First-principles data

IBrCl$_5$ (C2)
functional: r2SCAN+rVV10
formation energy per atom: -0.21 eV per atom

Lu3BiSe2 (P-3m1)
functional: r²SCAN
formation energy per atom: -1.45 eV per atom

Sr8Ga7 (P213)
functional: r²SCAN
formation energy per atom: -0.48 eV per atom

Zn2AsBr (I-42d)
functional: r2SCAN+rVV10
formation energy per atom: -0.49 eV per atom

LaAcO2(O2) (Cm)
functional: r²SCAN
formation energy per atom: -3.11 eV per atom

HfMg$_4$Sc$_5$ (P4/mmm)
functional: r²SCAN
formation energy per atom: -0.01 eV per atom

MoYCa$_2$O$_6$ (P2$_1$/c)
functional: r2SCAN+U
formation energy per atom: -3.08 eV per atom

Ni$_{15}$TiGe$_4$ (P4/mmm)
functional: r²SCAN
formation energy per atom: -0.29 eV per atom